r²SCAN run on the Σ13 (510)[001] symmetric tilt grain boundary in diamond-cubic C (remark: not checked against measurements) finished: work of separation of the perfect crystal along the grain boundary planes = 10.95 J/m²
r²SCAN run on Hf (hcp) bicrystal with a (224̄1) symmetric tilt boundary, rotation axis [11̄00] (remark: not checked against measurements) finished: work of separation of the perfect crystal along the grain boundary planes = 4.13 J/m²
r²SCAN run on Σ9 (114)[1-10] symmetric tilt grain boundary in bcc Fe (remark: not checked against measurements) finished: work of separation of the perfect crystal along the grain boundary planes = 5.13 J/m²
r²SCAN run on Σ33 [11̄0](225) symmetrical tilt grain boundary in face-centered cubic gold (remark: not checked against measurements) finished: work of separation of the perfect crystal along the grain boundary planes = 2.09 J/m²
r²SCAN run on Σ3 (775̄)_1/(1̄ 1̄ 11)_2 ATGB (rotation axis [11̄0]) in diamond-cubic Si (remark: not checked against measurements) finished: work of separation of the perfect crystal along the grain boundary planes = 3.57 J/m²
r²SCAN run on the Σ25 (430)[001] symmetric tilt grain boundary in diamond-cubic Ge (remark: not checked against measurements) finished: work of separation of the perfect crystal along the grain boundary planes = 2.37 J/m²
r²SCAN run on the Σ97 (5 5 12)[1-10] symmetric tilt grain boundary in bcc Ta (remark: not checked against measurements) finished: work of separation of the perfect crystal along the grain boundary planes = 5.84 J/m²
r²SCAN run on symmetric Σ25 (430) [001] tilt grain boundary of FCC Ag (remark: not checked against measurements) finished: work of separation of the perfect crystal along the grain boundary planes = 2.24 J/m²
r²SCAN run on (221̄)/(001)[11̄0] asymmetric tilt CSL boundary (Σ = 3) in B1-phase HfN (remark: not checked against measurements) finished: work of separation of the perfect crystal along the grain boundary planes = 4.11 J/m²